First-principles data

We ran vdW-DF-C09 on BaSb2O6 [P4/mmm] (+2% biaxial strain in the (001) plane, other dimensions held) and found that its density of electronic states g(E) within roughly 0.2 eV on either side of the Fermi level is 0.354 states/eV per atom, its energy relative to the unstrained structure is 10.31 meV atom⁻¹ and its mean biaxial stress (tension positive) is 5.118 GPa. We ran r2SCAN on tetragonal AlMg2NaSe4 [I-42m, No. 121] and found that its E_f is -1.34 eV per atom. When monoclinic ordered W0.5Mo0.5Si0.5Ge1.5 [Cm, No. 8] (uniaxial strain ε = +0.5% along [100]) is calculated with MACE-MPA-0 (machine-learned potential), the energy relative to the unstrained structure is 0.376 meV atom⁻¹ and the uniaxial stress (tension positive) is 1.605 GPa. When HfTi2B6 [P6/mmm] is calculated with PBEsol+DMFT, the max. long-lived d moment (PM state) is 0.000 μB, the largest instantaneous d-shell magnetic moment is 1.546 μB and the quasiparticle mass enhancement is 1.070. We ran vdW-DF2 on triclinic SnTiNb2S8 [P-1, No. 2] and found that its atomic volume is 23.3 Å³ per atom. When tetragonal Sc2Ba2O5 [P4/mmm, No. 123] is calculated with SCAN+rVV10, the E_f is -3.52 eV per atom. When tetragonal ordered Cd0.5Hg0.25Zn0.25S [P-4m2, No. 115] is calculated with GAM, the atomic volume is 25.5 Å³ per atom. When rhombohedral Al2PtCa [R3m, No. 160] (fixed BaPtAl2 cell) is calculated with WC, the calculated band-gap energy is 0.00 eV. When Ca2N2H [C2/c] is calculated with PBEsol, the density of electronic states g(E) within roughly 0.2 eV on either side of the Fermi level is 0.317 states/eV per atom, the modulus of rigidity (Hill average) is 30.93 GPa, the Hill Young's modulus EH is 78.24 GPa, the Poisson's ratio (Voigt–Reuss–Hill average) is 0.265, the polycrystalline longitudinal sound velocity is 6.201 km s⁻¹ and the transverse elastic wave velocity in the polycrystal is 3.507 km s⁻¹. When monoclinic S [C2/m, No. 12] is calculated with HSE06+D3(BJ), the lowest optical-branch frequency at the BZ center (negative for an imaginary mode) is -124.6 cm⁻¹. When In3P2As [Pmn21] is calculated with SOGGA11-X, the calculated band-gap energy is 2.58 eV. We ran TPSS on rhombohedral ordered Sc0.4In0.4Ga0.2N [R-3m, No. 166] (remark: doubtful) and found that its hole conductivity effective mass (directional harmonic mean) is 0.657 m_0. When cubic InPtHfLi [F-43m, No. 216] (fixed LiHfPtAl cell) is calculated with HSE06, the calculated lowest direct bandgap is 2.601 eV. We ran MACE-MPA-0 (machine-learned potential) on hexagonal Cu2Ba [P6/mmm, No. 191] (remark: without LO-TO splitting) and found that its highest Γ-point phonon frequency is 141 cm⁻¹. When cubic SnF4 [I-43m, No. 217] is calculated with HSE06+D3 (remark: doubtful: two programs disagree under rVV10), the calculated lowest direct bandgap is 5.072 eV. We ran r2SCAN+SOC on In2GaNSb2 [P3m1] and found that its atomic volume is 26.0 Å³ per atom. We ran PBEsol on orthorhombic Mo5Ta [Cmmm, No. 65] and found that its lowest optical-branch frequency at the BZ center (negative for an imaginary mode) is 132.2 cm⁻¹. When SrMgAu2Al2 [P-3m1] is calculated with SevenNet-0 (machine-learned potential), the elastic stiffness constant C44 is 12.96 GPa, the Poisson's ratio (Voigt–Reuss–Hill average) is 0.373, the polycrystalline longitudinal sound velocity is 3.458 km s⁻¹, the transverse elastic wave velocity in the polycrystal is 1.558 km s⁻¹ and the elastic-constant Debye temperature TD is 186.0 K. When monoclinic Sb3GaP4 [Pm, No. 6] is calculated with PBEsol, the atomic volume is 24.9 Å³ per atom. When MgHg2ZnTe4 [P3m1] (+2.25% shear strain between [11-20] and [0001]) is calculated with PBEsol, the lowest optical-branch frequency at the BZ center (negative for an imaginary mode) is 18.46 cm⁻¹. When Nb2AlMo [P4/mmm] is calculated with HSE06, the calculated band-gap energy is 0.00 eV. We ran PBEsol on rhombohedral ordered GaP0.5Sb0.5 [R3m, No. 160] and found that its density of electronic states g(E) within roughly 0.2 eV on either side of the Fermi level is 0.041 states/eV per atom. We ran rev-vdW-DF2 on trigonal ordered Ge0.5Sn0.5S1.5Te0.5 [P3m1, No. 156] (under biaxial strain of -1% in the (0001) plane) and found that its density of electronic states g(E) within roughly 0.2 eV on either side of the Fermi level is 0.495 states/eV per atom, its energy relative to the unstrained structure is 0.836 meV atom⁻¹ and its mean biaxial stress (tension positive) is -0.435 GPa. When monoclinic La6N2O2SeS3 [Cm, No. 8] is calculated with PBEsol, the CBM effective mass is 0.98 m_0.